According to HSE06 hybrid DFT, Hf on Ge's site next to a vacancy of Ge in α-quartz GeO2 (P3121) (charge -1, spin 1/2, about C1 symmetry) has a net spin on all the Ge atoms of 0.00 electrons, a net spin on all the Hf atoms of 0.00 electrons and a net spin on all the O atoms of 1.00 electrons. According to r2SCAN meta-GGA, self-trapped holes (a peroxide at charge +2) in amorphous InGaZnO4 of low density (5.53 g/cm³) (charge +2, as a peroxide ion, with O bonded to Zn at 1.94 Å, Ga at 1.94 Å, and O bonded to Ga at 1.87 Å) (remark: a learned potential made the glass) has a O-O bond length of 1.489 Å, a highest harmonic wavenumber of the defect's atoms, with the host held of 875 cm-1 and a mean Bader charge of that O of -0.69 e.